Calculated properties

crystal & case & method & shortest Cu–W interatomic distance involving the solute [Å] & Bader charge of the copper solute [e] & site volume of the Cu solute from Voronoi tessellation [Å3] \\
\hline
Cu at the Σ3 (111)[1-10] symmetric tilt grain boundary in bcc W & most stable site, one solute atom per 0.70 nm² & DFT (r2SCAN) & 2.30 & -0.59 & 13.7 \\